Task: estimate the r²SCAN result for a neutral vacant lead site (next to 3 S and 3 Se) in Mg2Pb3S4Se [C2/m] (30-atom cell).
Answer: average outward relaxation of the first-neighbor shell around the defect 0.071 Å and largest displacement of a host atom 0.138 Å